First-principles data

At the r²SCAN level, Se on O's site in α-TeO2 (space group P41212) shows a d$_{min}$(Se–Te), q = -2 of 2.49 angstrom and an off-center distance of the Se dopant, charge state -2 of 0.41 angstrom.